{"formula": "Zn₃Ti₂Zr₃", "sg": "P6₃/mcm", "xc": "r²SCAN", "density [g/cm³]": 6.53, "energy above competing phases [meV/atom]": 42, "cohesive energy [eV/atom]": 4.06, "states at Fermi level [per eV per atom]": 0.84}
{"formula": "CrLaS₃", "sg": "Pnma", "xc": "r²SCAN", "mean voltage with Li down to 0.05 V [V]": 1.23, "capacity for Li down to 0.05 V [mAh/g]": 373, "change of volume with Li down to 0.05 V [%]": 57}